First-principles data

According to DFT-r2SCAN, LuGe2 (Cmcm) has a ΔH$_{f}$ of -0.6 eV/atom.